DFT results

ordered Sn₀.₅Ge₀.₅N [Ima2, no. 46]
functional: DFT-PBEsol
CBM effective mass: 0.26 m_e